HSE06 gives B at a substitutional site neighboring Co in an interstitial position in Si (silicon) (charge 0, spin 1, about C3v symmetry, nucleus: Si with 4 Si at 2.36 to 2.39 Å and 1 Co at 2.79 Å, 2.79 Å from the atom with the most spin, mean of 3 alike) (remark: the isotropic part lacks core polarization) an isotropic ²⁹Si hyperfine coupling a of -11.8 MHz and an axial ²⁹Si hyperfine coupling b (A∥ = a + 2b) of -0.86 MHz.